Calculated properties

compound & symmetry & functional & remark & formation energy [eV atom⁻¹] \\
\hline
LaAu2Ge2 & #139 & mBEEF & doubtful: it includes the strain energy of another functional's geometry & -0.75 \\